## gas-phase dissociative ionization e⁻ + SbCl2(NHMe) → SbCl(NHMe)⁺ + Cl + 2 e⁻
CCSD(T)//ωB97X-D3(BJ) results
remark: not checked against measurements
thermochemical threshold at 0 K: 10.46 eV